Calculated properties

Q: What does r2SCAN+rVV10 give for PdRb2I3F (space group Amm2)?
A: The atomic volume is 34 Å3/atom.

Task: estimate the DFT-r2SCAN result for In5Rh6Ti (space group Cmmm).
Answer: atomic volume 16 Å3/atom

Q: What does DFT-r2SCAN give for Ta4SiP (space group P4/mcc)?
A: The real part of the dielectric constant at a wavelength of 633 nm is 7.2 and the imaginary part of the dielectric constant at a wavelength of 633 nm is 22.

Task: estimate the DFT-r2SCAN result for CoNb3C (space group Cmcm).
Answer: occupation n_4d per Nb atom 4.1, occupied Nb 4d band centre relative to EF -2.67 eV, occupation n_3d per Co atom 7.7, occupied Co 3d band centre relative to EF -2.48 eV, occupation n_2p per C atom 3.2 and occupied C 2p band centre relative to EF -4.26 eV

Q: What does DFT-r2SCAN give for Ca4MgCu (space group F-43m)?
A: The electric field gradient (EFG) Vzz at magnesium nuclei is -0.50 ×10²¹ V/m², the quadrupole asymmetry parameter for magnesium is 0.00, the absolute value of the nuclear quadrupole coupling constant of magnesium is 2.40 MHz, the highest Mg NQR frequency is 0.721 MHz, the electric field gradient (EFG) Vzz at copper nuclei is 2.82 ×10²¹ V/m² and the quadrupole asymmetry parameter for copper is 0.00.

Task: estimate the r2SCAN+rVV10 result for CuSrCsI4 (space group P2_1/m).
Answer: minimum copper–iodine bond distance d_min 2.59 Å, minimum strontium–iodine bond distance d_min 3.22 Å and minimum cesium–iodine bond distance d_min 3.68 Å

Task: estimate the DFT-r2SCAN result for the 119Sn Mössbauer spectrum of IrCuSn4 (space group I41/amd).
Answer: Sn Mössbauer isomer shift with respect to CaSnO3 or SnO2 2.03 mm/s, quadrupole splitting ΔEQ of Sn 0.58 mm/s, electric field gradient (EFG) Vzz at tin nuclei -6.34 ×10²¹ V/m² and quadrupole asymmetry parameter for tin 0.82

Q: What does r2SCAN + SOC give for NaBS2 (space group R-3c)?
A: The spin splitting of the valence band is 0.00 meV, the valence-band spin-splitting strength αv is 0.00 eV Å, the spin-orbit-induced spin splitting in the conduction band is 0.00 meV and the conduction-band spin-splitting coefficient α is 0.00 eV Å.